Calculations on the MnFe(110) surface [Pm-3m, cubic] (7.8 Å thick) with MEAM (force field) yield a surface energy per unit area of 1.80 J m⁻². Calculations on Cd6S3Te2Se [P31m, trigonal] with PET-OMat-S+D3(BJ) (machine-learned potential) yield an E_f of -0.52 eV atom⁻¹. Calculations on the (100) surface of TiVO4 [P-421m] (6.8 Å film) with PBEsol yield a total magnetic moment per atom of 0.16 μB/atom. With PBE0@PBE, we obtain for the HfZrO4(100) surface [Pmmn, orthorhombic] (5.4 Å thick) an ionization potential of 6.21 eV. With r²SCAN, we obtain for GaAlAsP [P3m1, trigonal] a lattice parameter a of 3.924 Å, a c-axis lattice parameter of 6.467 Å, a density ρ of 3.901 g cm⁻³, a mean distance to the closest neighbouring atom of 2.393 Å and a mean separation ⟨d⟩ between phosphorus and its 4 closest neighbors of 2.390 Å. With PET-OMAD-S (machine-learned potential), we obtain for HfSnS4 [P21, monoclinic] an E_f of -0.88 eV atom⁻¹. With MACE-MPA-0 (machine-learned potential), we obtain for L12 NbCo3 [Pm-3m, cubic] an atomic volume of 12.2 Å3/atom. With r²SCAN, we obtain for a neutral fluorine interstitial (F(i)) in Rb2IrF6 [P-3m1, trigonal] (27-atom cell, μi = μi(pure element)) (remark: doubtful: it includes the strain energy of another functional's geometry) an energy of formation of -0.84 eV.